Simulation summary

At the LDA level, Nd-substituted wurtzite AlN (8.33% cation-site substitution) (stress-free, Al$_{44}$Nd$_4$N$_{48}$ SQS supercell, one configuration) (remark: the same calculation in r2SCAN+rVV10 missed its lab check) shows a thickness-extensional coupling factor squared, k_t² of 8.2 %.

According to HSE06, wurtzite AlN alloyed with Be and Si at 16.7% and 16.7% of the cation sites, respectively (stress-free, Al$_{32}$Be$_8$Si$_8$N$_{48}$ SQS supercell, one configuration) (remark: the same calculation in r2SCAN+rVV10 missed its lab check) has a thickness-extensional coupling factor squared, k_t² of 4.8 %.

According to r2SCAN, B-substituted wurtzite AlN (4.17% cation-site substitution) ((0001) layer biaxially strained by +2%, one Al$_{46}$B$_2$N$_{48}$ quasirandom cell, no configurational averaging) (remark: the same calculation in r2SCAN+rVV10 missed its lab check) has a thickness-extensional coupling factor squared, k_t² of 10.6 %.

At the r2SCAN level, Sc-substituted wurtzite AlN (27.1% cation-site substitution) (stress-free, Al$_{35}$Sc$_{13}$N$_{48}$ SQS supercell, one configuration) (remark: the same calculation in r2SCAN+rVV10 missed its lab check) shows a thickness-extensional coupling factor squared, k_t² of 15.2 %.